Calculated properties

According to PBEsol, Al2NP (space group R3m) (-1.5% biaxial strain in the (0001) plane) has a lowest optical phonon at the zone centre (negative if imaginary) of 146.7 cm⁻¹. At the HSE06 level, Ge1 Ta2 (space group I4/mmm) shows a lowest optical phonon at the zone centre (negative if imaginary) of 170.3 cm⁻¹.